Simulation summary

clean (110) surface of tungsten, reaction Mo(C6H6)2 → C12H11Mo* + H* (by C-H scission) at a full inhibitor layer of aniline (bound by aniline → C6H6N* + ½ H2; 2.0 per nm²), A = 1.48 nm² per cell by r2SCAN+rVV10 (remark: a spectator ligand has slipped on or left its metal; an unconfirmed saddle; other bonds change too) -> reacting C-H distance at the transition state 1.57 Å, reacting H-W distance at the transition state 1.82 Å, reacting C-W distance at the transition state 2.03 Å
clean (111) surface of copper, reaction Hf(NMe2)4 → C8H23HfN4* + H* (by C-H scission; Hf(NMe2)4 = tetrakis(dimethylamido)hafnium) at a full inhibitor layer of 1,2,4-triazole (bound by triazole → C2H2N3* + ½ H2; 5.4 per nm²), less one molecule per cell,, A = 1.48 nm² per cell by r2SCAN+rVV10 (remark: the inhibitors move aside, over an unknown barrier) -> reacting C-H distance at the transition state 1.51 Å, reacting H-Cu distance at the transition state 1.74 Å, reacting C-Cu distance at the transition state 2.82 Å
clean (0001) surface of ruthenium, reaction HfCp(NMe2)3 → C11H22HfN3* + H* (by C-H scission; HfCp(NMe2)3 = (cyclopentadienyl)tris(dimethylamido)hafnium) at a full inhibitor layer of benzenethiol (bound by PhSH → C6H5* + S* + ½ H2; 1.9 per nm²), less one molecule per cell,, A = 1.57 nm² per cell by r2SCAN+rVV10 -> reacting C-H distance at the transition state 1.47 Å, reacting H-Ru distance at the transition state 1.68 Å, reacting C-Ru distance at the transition state 2.09 Å